BiSb in Pmma by r2SCAN+rVV10 => energy of formation 0.0 eV per atom
Tl₂GeS₄ in P2₁/c, #14 by DD-r2SCANH with spin-orbit coupling => theoretical band gap 2.8 eV
CdAg₂SiTeS₃ in Cm, #8 by DD-r2SCANH with spin-orbit coupling => excess of the least direct gap over the band gap by DD-r2SCANH 0.20 eV
PdFr₄ in Cmcm, #63 by r2SCAN+rVV10 => spin polarisation of the current, negative for the minority spin 0.00 %, root-mean-square Fermi velocity 4.36 10⁵ m/s, lowest plasma frequency of any direction 1.15 eV, resistivity times mean free path 48.5 10⁻¹⁶ Ω m², resistivity times mean free path, along the best axis 30.5 10⁻¹⁶ Ω m², resistivity times mean free path, along the worst axis 141.8 10⁻¹⁶ Ω m²
Ca3Sc4O8 in R-3m, (0001) surface by r2SCAN meta-GGA => surface energy 0.8 J/m²
Zn3MnO4 in Pmn21 by r2SCAN+U => energy of formation -1.8 eV per atom
ZnSnO2 in Cmc21 by r2SCAN+rVV10, without spin-orbit coupling, averaged at 300 K, over all directions => mean hole mass 0.98 mₑ
KB₃S₅ in P1, #1 by r2SCAN+rVV10 with independent particles and HSE06's gap => Abbe number 17.2